DFT results

When a vacancy of Ga in wurtzite GaN (space group P63mc) (charge 0, spin 3/2, about C3v symmetry, nucleus: Ga with 4 N at 1.95 to 1.96 Å, 3.56 Å from the atom with the most spin, mean of 3 alike) is calculated with HSE06 (remark: the isotropic part lacks core polarization), the Fermi contact term for ⁶⁹Ga is -2.38 MHz and the ⁶⁹Ga anisotropic hyperfine parameter b (A∥ = a + 2b) is 0.17 MHz.